{"compound": "tetragonal LaYPt4Ga4", "space_group": "P4mm", "method": "PET-MAD-S 1.6 (machine-learned potential)", "remark": "without LO-TO splitting", "highest optical phonon frequency at Γ [cm⁻¹]": 240}